{"compound": "InGaZnO₄ in a low-density amorphous state at 5.53 g/cm³", "system": "In atom (bonded to 4 O; 3.59 Å from the defect) at interstitial H (charge -1; as H on metal; nearest metals In at 1.8 Å, In at 2.3 Å, Ga at 3.2 Å, Zn at 3.5 Å and Ga at 3.5 Å)", "method": "r2SCAN meta-GGA", "remark": "such values missed their lab check, which had only other elements; a learned potential made the glass; usually not the lowest form at this charge", "quadrupole coupling C_Q of ¹¹⁵In [MHz]": 174, "field-gradient asymmetry η": 0.38}